Calculated properties

Compound, System, Method, Remark, Result
p(2×2) asymmetric-dimer reconstruction of clean Si(100), "surface Si atom (bonded to 3 Si, and to W of the adsorbate; 0.2 Å below the adsorbate-free surface's top heavy atom; one of 2 alike) beside reacted WCl5 (split into Cl3W (on Si) and 2 × Cl (on Si)), at a coverage of 0.85/nm²", PBEsol ΔSCF on r2SCAN+rVV10 geometries, "its lab check passed, but had no case like this; other products may be lower", "Si 2p3/2 core-level binding energy (CLBE, from the surface's pre-adsorption vacuum level, aligned to one measured peak) 104.32 eV; Si 2p3/2 relative binding energy (substrate line set to zero) -0.02 eV"
gaseous Ge(OH), name: hydroxogermanium, binary-encounter-Bethe (BEB) theory on Hartree-Fock orbitals with an ωB97M-V threshold, this method missed its lab check, maximum total electron-impact ionization cross section 5.60 Å²
adsorbate-free W(110), "band of the C-C stretch of CH bonded to two C and Ru (mixed with the bend of CH bonded to two C and Ru; the higher in wavenumber of 2 such; 2 modes per cell) at the reacting site after the step RuCp2 → Ru(C5H5)* + C5H5*, 1.1 nm² surface cell", r2SCAN+rVV10, such values missed their lab check in r2SCAN+rVV10; the product may have lower forms, intensity-weighted band center in the harmonic approximation 1370 cm-1; harmonic band position after H → D exchange 1334 cm-1
a-Ga-Zn-O (cation ratio Ga:Zn = 2:1), "O atom (bonded to 2 Ga and 1 Zn; 2.88 Å from the defect) at interstitial H (charge +1; as a hydroxyl; nearest metals Zn at 2.3 Å, Ga at 2.4 Å, Zn at 2.5 Å, Ga at 2.7 Å and Ga at 3.2 Å)", HSE06 on r2SCAN geometries, such values missed their lab check; a learned potential made the glass; includes a lasting rearrangement of the glass, ¹⁷O NMR quadrupolar coupling parameter C_Q 6.36 MHz